With optB88-vdW//rev-vdW-DF2, we obtain for CH₃CH₂OH on CH₂CHCHCH₂/Ru(0001) at a precoverage of 2.0 CH₂CHCHCH₂/nm² (cell cross-section 1.02 nm^2) (remark: the same calculation in rev-vdW-DF2 missed its lab check on clean surfaces) an adsorption energy (negative if bound) of -0.73 eV.